Simulation summary

formula & symmetry & case & theory & ionization potential [eV] \\
\hline
Sc2Si9B36C & Cm & (110) surface, ending in B over Sc, from the bulk band edges & hybrid DFT (HSE06) & 5.1 \\
MnGa$_{2}$F$_{6}$(110) surface & C2/c & terminated by MnF over 2 F, from the bulk band edges & r2SCAN+U & 6.3 \\
6-MnP4 & P-1 & (001) surface, ending in P over P and Mn, from the bulk band edges & hybrid DFT (HSE06) & 5.9 \\
silver carbonate (Ag$_{2}$CO$_{3}$) & P2$_{1}$/m & (100) face, terminated by 2 O over 2 Ag, from the bulk band edges & DFT (r2SCAN) & 5.4 \\